DFT results

Formula & Space group & Case & Functional & Remark & Result \\
\hline
GeSi3 & P-4m2 & Mo on Si's site, an ordered alloy, on the 1c site with 4 Si neighbours at a mean 2.36 Å & HSE & less sure for a partly filled d or f shell; a charge may not be stable; this method missed its lab check & charge-state transition level (0/-) referenced to the VBM 0.87 eV; charge-state transition level (0/-) under the CBM 0.05 eV \\
1T-HfS2 & P-3m1 & Y substitutional on Hf & HSE06 + a hydrogenic model with r2SCAN's band mass & not checked against measurements & charge-state transition level (0/-) referenced to the VBM 0.03 eV; charge-state transition level (0/-) under the CBM 1.80 eV \\
w-AlN & - & Si substitutional on N, total magnetic moment 1 μB for q = 0 and 0 μB for q = -1 & HISS & this method missed its lab check & charge-state transition level (0/-) referenced to the VBM 3.42 eV; charge-state transition level (0/-) under the CBM 3.20 eV \\
H on P's site in free-standing monolayer phosphorene & - & - & r2SCAN+rVV10 & the carrier is lower when delocalised; such values missed their lab check & charge-state transition level (0/-) referenced to the VBM 1.43 eV; charge-state transition level (0/-) under the CBM -0.40 eV; position of the 0/-1 defect transition level relative to E_vac -3.77 eV \\